formula; space group; case; method; remark; net spin magnetization summed over all Al sites [electrons]; net spin magnetization summed over all O sites [electrons]
α-aluminum oxide; No. 167; O self-interstitial, q = +2, S = 1, approximate C1 symmetry; DD-PBE0 on HSE06 geometries; "a lower, rearranged state exists; the ground state is unsure"; -0.02; 2.02